ScF3(100) at its fivefold site, reaction Sc(dmae)3* → Sc vacancy + Sc(dmae)3(g) (dmae = 2-dimethylaminoethoxide) at a top Sc atom (originally bonded to 5 F), 1.62 nm² cell; RPBE//r²SCAN+rVV10 (remark: not checked against measurements; crowded by its periodic images; includes a rearrangement of the surface; the vacancy's form may be peculiar to r2SCAN+rVV10); energy to desorb the etch product: 3.67 eV
the second transition state in the aqueous cleavage of the Si-O bond of Si(CH3)(OH)2-OSiH3 (a cluster model of a low-k organosilicate) by F⁻, 4 further explicit waters, etchant at 1 mol/L, associative path; at this point: Si-O breaks; B3LYP-D4/C-PCM; interatomic distance r(Si-O) for the bond to the departing group: 2.300 angstrom; imaginary frequency magnitude: 173 cm^-1
interstitial F in a stack of monoclinic HfO2(010) between TiN(001) electrodes with 3.7 more O per nm², 2.3 Å inside the electrode from interface 1, 9.4×10¹³ per cm²; LAK (remark: one site in one model; the defect moves or rebonds away from this site; another form of the defect shifts it differently; only its sign was checked against measurements); electron barrier shift (positive for an increase in effective work function): -0.26 eV
C_O with added F near the a-Al2O3/a-InGaZnO4 interface, 1.2 Å into the a-InGaZnO4 from interface 1; DFT-HSE06 (remark: one site in one model; includes a wider rearrangement of the stack; an unsure charge correction; its depth differs with its charge; not checked against measurements); energy required to remove the F atom to a free atom, with the Fermi level at the VBM of amorphous InGaZnO4: 2.01 eV; binding energy E_b referenced to an isolated F atom, positive for a bound state, for the Fermi level at the middle of the amorphous InGaZnO4 band gap: 3.32 eV; detachment energy of fluorine as a free atom when the Fermi level lies at the conduction band edge of amorphous InGaZnO4: 4.54 eV
β-Si3N4(0001) with 6.0 NH2 and 6.0 NH per nm², loss peak (mostly the bend of NH bonded to two Si) in the infrared difference spectrum (after less before, reacting groups only, field normal to the surface, 20 cm-1 line width) of the step Mo(CO)6 → Mo(CO)5* + CO, 1.5 nm² cell; r²SCAN+rVV10 (remark: not checked against measurements; the product may have lower forms); loss of infrared intensity per cell, expressed as that of a single line of equal height: 25 km/mol
cubic Y2O3 (Ia-3), F on O's site next to F on O's site, charge +1, spin 1/2, about C1 symmetry, nucleus: F with 4 Y at 2.28 to 2.49 Å, part of the defect, 2.32 Å from the atom with the most spin; DFT-HSE06 (remark: this charge is never the stable one; in a test radical the isotropic part was over 25% off the all-electron value); smallest-magnitude ¹⁹F HFC tensor principal component: 195 MHz; intermediate-magnitude principal value of the ¹⁹F hyperfine tensor: 198 MHz; largest-magnitude principal value of the ¹⁹F hyperfine tensor: 279 MHz; A_FC^core(¹⁹F): -14.2 MHz
O interstitial near the amorphous Al2O3/amorphous In3GaZn2O8 interface, charge-dependent bonding (0: 2 Al + 1 O, -2: 3 Al), 5.0 Å within a-Al2O3 from interface 2; DFT-HSE06 (remark: one site in one model; a metastable level; its depth differs with its charge; this method missed its lab check; includes rebonding); optical (vertical) transition level ε_opt(-1→-2) with respect to the valence band maximum of amorphous In3GaZn2O8: 2.90 eV; Franck-Condon shift in the final state of the -1 → -2 charge transition: 1.97 eV; ΔQ between the relaxed geometries of charge states -1 and -2: 9.3 amu^½ Å
amorphous Ga-Zn oxide (Ga:Zn = 5:1), Ga atom (neighbours O at 1.88, 1.88 and 1.94 Å; H at 1.61 and 2.03 Å; nearest metal Ga at 3.00 Å; 1.61 Å from the defect) at an O vacancy holding two H (charge +1; as two H on metals; the missing O was bonded to 2 Ga and 1 Zn; nearest metals Ga at 1.8 Å, Ga at 2.2 Å, Zn at 2.3 Å, Ga at 2.9 Å and Ga at 3.2 Å); LAK on r²SCAN geometries (remark: a learned potential made the glass; the structure isn't a minimum in HSE06; the isotropic part lacks core polarization; this form is never the stable one in HSE06); Fermi contact term of the ⁶⁹Ga nucleus: -200 MHz; ⁶⁹Ga hyperfine tensor eigenvalue closest to zero: -173 MHz; intermediate-magnitude principal value of the ⁶⁹Ga hyperfine tensor: -210 MHz; principal ⁶⁹Ga hyperfine coupling constant of largest magnitude: -218 MHz
an O vacancy near the interface of SiO2 on Ge(001), 0.5 Å into the amorphous SiO2 from interface 1, total charge 0, reaction: Si-Ge + H2O → Si-OH + H-Ge; DFT-HSE06 (remark: one path at one site in one model; may include a change elsewhere in the stack; not checked against measurements); energy difference between final and initial states, E_f − E_i: -0.28 eV
amorphous sp²-BN, reaction B-N + H2 → B-H + H-N of one molecule with one B-N bond, at one 1.51 Å bond selected for low transition-state and product energies, attacked B coordinated by 3 N, leaving N by 3 B, B–N–B angles of 105° and 135° to the breaking bond; r²SCAN+rVV10 (remark: barely checked against measurements; the glass is a bond-switching model; probably about 0.2 eV too low, to judge by coupled cluster on molecules); ΔE‡ (relative to the separated gas molecule and glass): 1.00 eV; activation energy relative to the molecule's lowest-energy state next to the bond: 0.92 eV
low quartz (silica), B-Na pair (B(Si)–Na(i)), lowest-energy structure taken separately for each charge; DD-r²SCAN (remark: not checked against measurements); ΔV_rel (q = +1, E_F = E_V): 7.4 Å³; V_rel (q = +1, E_F = CBM): 28.0 Å³
HCOOH* dissociation into COOH* + H* on the Rh(211) surface at an acac coverage of 1.7 nm⁻², 1.78 nm² cell, acac: acetylacetonate; harmonic transition-state theory on RPBE//rev-vdW-DF2 (remark: no saddle, as the path falls straight to the products); log10(k_f/s⁻¹) at 200 °C: 10.4; log10(k_f/s⁻¹) at 300 °C: 10.7; log10(k_f/s⁻¹) at 400 °C: 11.0; log10(k_rev/s⁻¹) at 300 °C, per site at unit coverages: 3.0
gaseous SiH3(NiPr2), name: (diisopropylamino)silane (DIPAS); binary-encounter-Bethe (BEB) theory on G0W0 levels//ωB97X-D3(BJ) (remark: not checked against measurements); electron energy at the ionization cross section maximum: 71 eV
monoclinic hafnia, N-vacancy pair (NO–VO), at O sites with 3 Hf neighbors (average 2.08 Å) and 3 Hf neighbors (average 2.08 Å), spin moment 0 μB in the +3 charge state and 1 μB in the +2 charge state, with the +2 charge state in a metastable structure; HISS (remark: one charge is never the lowest (negative U); the host also self-traps holes; such barriers missed their lab check, and real ones can be far lower); classical activation energy for hole capture at charge +2, from the CC diagram: 2.01 eV; Marcus barrier for valence-band hole capture by the +2 charge state: 1.74 eV
Hf in place of one Zr atom 4.3 Å below the Si-terminated ZrSi2(021) surface, axes c < a < b; rev-vdW-DF2 (remark: this method missed its lab check on pure metals); substitutional energy of Hf at the Zr site (μ_Hf and μ_Zr from the pure solids): 0.29 eV; segregation energy ΔE_seg referenced to a like site 4.6 Å beneath the surface (negative values favour this site): 0.01 eV
indium zinc oxide (amorphous, 1 In per 2 Zn), O atom (bonded to 1 In and 3 Zn; 3.70 Å from the defect) at interstitial H (charge +1; as a hydroxyl; nearest metals Zn at 2.2 Å, In at 2.5 Å, In at 2.7 Å, Zn at 2.8 Å and Zn at 2.9 Å); DFT-r2SCAN (remark: such values missed their lab check; a learned potential made the glass); ¹⁷O quadrupole coupling C_Q (eQV_zz/h): 3.60 MHz; quadrupolar asymmetry: 0.69
amorphous Ga-Zn oxide (Ga:Zn = 2:1), O atom (of those within 4 Å) whose 1s level changes most at an O vacancy holding one H (charge -1; with two electrons trapped on metals); HSE06 on r²SCAN geometries (remark: such values missed their lab check; a learned potential made the glass; some sites may ionize in a larger cell; some sites include a lasting rearrangement of the glass); magnitude of the ¹⁷O quadrupole coupling constant C_Q (e²qQ/h), mean of 7 sites bonded to 3 Ga: 5.40 MHz; ¹⁷O NMR quadrupolar coupling magnitude abs(C_Q), averaged over the 4 sites with 1 O–Ga and 2 O–Zn bonds each: 4.61 MHz
A-type lanthana, Hf-N pair (HfLa–NO), charge +1, spin 1/2, on the O site with 6 La at a mean 2.73 Å, about C1 symmetry, nucleus: O with 1 Hf at 2.12 Å and 3 La at 2.47 to 2.58 Å, 2.63 Å from the atom with the most spin; DFT-HSE06 (remark: this charge is never the stable one); site-projected net spin of p character (PAW sphere): 0.065 electrons
t-ZrO2 (101) slab in vacuum (P42/nmc, 6 cation layers), indices referred to a 3.6 × 3.6 × 5.2 Å cell, clean surfaces, 2 Lu substituting for Zr and 1 O vacancy per 45 Å² surface cell, dopants in the top cation layer; r²SCAN on r²SCAN+rVV10 geometries (remark: the same calculation in r2SCAN+rVV10 missed its lab check; the doped film is only metastable with the dopants in the middle); E_seg(Lu) vs. slab center, negative means segregation is favored: -0.394 eV per Lu
O vacancy in the near-interface region of amorphous SiO2 on a single MoS2 layer, z = 4.0 Å into a-SiO2 (z = 0 at interface 2), bonding neighbors: 2 Si; HSE06+D3(BJ) (remark: one site in one model); net spin moment, q = +1: 1 μ_B; d(Si–Si), shortest across the vacancy in the +1 charge state: 4.20 angstrom; largest atomic Hirshfeld spin population, on Si, charge state +1: 0.71 μ_B
Pt (Fm-3m), Si on Pt's site at the 1/2⟨110⟩ 60° dislocation, Burgers vector 1/2⟨110⟩, line along ⟨110⟩, glide plane (111), one defect per 8.3 Å of line; DFT-PBEsol; shortest interatomic distance to Si in the bulk crystal: 2.71 angstrom; Löwdin charge of Si in the bulk: -0.21 e
hydroxylated α-Al2O3(0001), with 15.3 bridging OH per nm², reaction O-H* + O-AlMe(OiPr)* → (O)2Al(OiPr)* + CH4 (later ligand exchange; following O-H* + AlMe2(OiPr) → O-AlMe(OiPr)* + CH4; the grafted Al is bonded to one O and one OH of the surface), 1.37 nm² cell; RPBE//r²SCAN+rVV10 (remark: not checked against measurements); reaction energy to the separated products at the best site found: -1.59 eV
zinc-blende gallium phosphide, Cd-H pair (Cd(Ga)–H(i)), lowest-energy structure taken separately for each charge; DD-r²SCAN (remark: the pair may not be bound; not checked against measurements); lowest eigenvalue of the elastic dipole tensor in charge state -2, with the Fermi level at the VBM (positive for lattice expansion): 5.7 eV; intermediate principal component of the defect elastic dipole in charge state -2, Fermi energy at the valence-band maximum, positive for a defect that expands the host: 7.7 eV; most positive principal value of the elastic dipole tensor for charge state -2, Fermi level pinned at the VBM (positive for an expansive defect): 8.0 eV
bare Al(111), reaction W(CO)6 → W(CO)5* + CO* (dissociative adsorption), 1.10 nm² cell; rev-vdW-DF2//r²SCAN+rVV10 (remark: r2SCAN+rVV10 missed its lab check on barriers); energy barrier measured from the adsorbed state: 0.21 eV; ΔE‡ measured from the infinitely separated reactants: -0.13 eV; reverse reaction barrier: 0.05 eV; overall energy barrier (largest rise from any state to a later one): 0.21 eV